1. Al1 Pd1 Rh2 in P4/mmm, constrained to the Rh2CuAl lattice: DFT-PBEsol density of states within about 0.2 eV of the Fermi energy 0.859 states/eV per atom, average Fermi velocity 3.179 10⁵ m/s